First-principles data

MnTiGeO5 (space group P-1) / PBEsol, on the structure from r²SCAN+U / clamped-ion dielectric permittivity within GGA-PBEsol 5.58
zircon-type CaCrO4 / PBEsol, on the structure from r²SCAN+U / clamped-ion dielectric permittivity within GGA-PBEsol 3.64